DFT results

At the PBEsol level, intermetallic Fe₂CoPd (P4/mmm) shows a lowest zone-center optical phonon frequency (negative if imaginary) of 121.4 cm-1.

At the EAM (force field) level, intermetallic FeCoNi (I4mm) shows a lowest zone-center optical phonon frequency (negative if imaginary) of 180.4 cm-1.

At the PET-OMat-S+D3(BJ) (machine-learned potential) level, the hafnium zirconium tin selenide HfZrSnSe₆ (P312) shows a lowest zone-center optical phonon frequency (negative if imaginary) of 40.92 cm-1.

At the SevenNet-l3i5 (machine-learned potential) level, Ti₂HfCN₂ (P3̄m1) shows a lowest zone-center optical phonon frequency (negative if imaginary) of 117.2 cm-1.

According to PET-MAD-S 1.6+D3(BJ) (machine-learned potential), Sn₄S₄Te₃Se (P3m1) has a lowest zone-center optical phonon frequency (negative if imaginary) of 63.96 cm-1.

At the PET-OMat-S (machine-learned potential) level, intermetallic CoPd₂Ni₂ (I4mm) shows a lowest zone-center optical phonon frequency (negative if imaginary) of 94.47 cm-1.

According to Stillinger-Weber (force field), Zn₂SeTe (P3m1) has a lowest zone-center optical phonon frequency (negative if imaginary) of 76.22 cm-1.

According to PET-OMAD-S (machine-learned potential), the indium gallium aluminum phosphide InGaAlP₃ (P3m1) has a lowest zone-center optical phonon frequency (negative if imaginary) of 52.60 cm-1.